Computed values

[GGA-PBEsol] zincblende Ge0.5Si0.5 (F-43m, No. 216), Cr(i) center, ordered configuration, +1 charge state, 5 unpaired spins: d_Cr–Si (4 nearest Si) = 2.50 Å, force constant k of the Cr–Si stretch (4 nearest Si atoms) = 4.0 eV/Å², d_Cr–Ge (6 nearest Ge) = 2.81 Å, force constant k of the Cr–Ge stretch (6 nearest Ge atoms) = 1.3 eV/Å²